Simulation summary

When a vacancy of Hf in HfZrO4 [Pc] (net spin 1 μB at charge -1 and 0 μB at charge -2) is calculated with DD-r2SCAN, the mass-weighted displacement ΔQ between charge states -1 and -2 is 2.77 amu^½ Å and the ΔR_max between charge states -1 and -2 is 0.26 Å.
When Ga on Al's site next to a vacancy of O in α-Al2O3 [R-3c] (net spin 0 μB at charge +2 and 1 μB at charge +1, in a metastable form at charge +1) is calculated with DD-r2SCAN (remark: one charge is never the lowest (negative U)), the mass-weighted displacement ΔQ between charge states +2 and +1 is 1.95 amu^½ Å and the ΔR_max between charge states +2 and +1 is 0.17 Å.
When the Be_Ga-V_Ga associate in gallium(III) nitride (net spin 2 μB at charge -2 and 1 μB at charge -3) is calculated with HISS (remark: the pair isn't bound at some charges), the mass-weighted displacement ΔQ between charge states -2 and -3 is 1.72 amu^½ Å and the ΔR_max between charge states -2 and -3 is 0.11 Å.
We ran DFT-r2SCAN on the V_Zn-H_i associate in zinc(II) oxide (net spin 1 μB at charge 0 and 0 μB at charge -1) (remark: depends on the cell's size) and found that its mass-weighted displacement ΔQ between charge states 0 and -1 is 0.64 amu^½ Å and its ΔR_max between charge states 0 and -1 is 0.04 Å.
We ran DFT-HSE06 on interstitial H near the interface of Al2O3 on Si(001) (6.3 Å into the amorphous Al2O3 from interface 1, the upper (001) face of Si against Al2O3, bonded to 1 O at charge +1, bonded to 2 Al at charge -1) (remark: one site in one model; one charge is only metastable; includes a wider rearrangement of the stack; not converged with the cell's size; its depth differs with its charge; this method missed its lab check; includes rebonding) and found that its mass-weighted displacement ΔQ between charge states +1 and -1 is 17.9 amu^½ Å.
We ran DFT-HSE06 on V_B in hexagonal boron nitride (net spin 1 μB at charge -2 and 0 μB at charge -3, in a metastable form at charge -2) (remark: an unsure charge correction) and found that its mass-weighted displacement ΔQ between charge states -2 and -3 is 4.76 amu^½ Å and its ΔR_max between charge states -2 and -3 is 0.84 Å.
We ran DFT-HSE06 on a Ga vacancy near the interface of Al2O3 on In0.5Ga0.5As(110) (1.0 Å into the In0.5Ga0.5As from interface 1, the upper (110) face of In0.5Ga0.5As against Al2O3, at a site bonded to 3 As + 1 O) (remark: one site in one model; one charge is only metastable; the defect moves or rebonds away from this site; includes a wider rearrangement of the stack; not converged with the cell's size; this method missed its lab check; includes rebonding) and found that its mass-weighted displacement ΔQ between charge states +3 and +1 is 16.2 amu^½ Å.
When the Sb_Si-C_i associate in silicon (net spin 0 μB at charge +1 and 1 μB at charge 0) is calculated with DFT-HSE06, the mass-weighted displacement ΔQ between charge states +1 and 0 is 2.00 amu^½ Å and the ΔR_max between charge states +1 and 0 is 0.31 Å.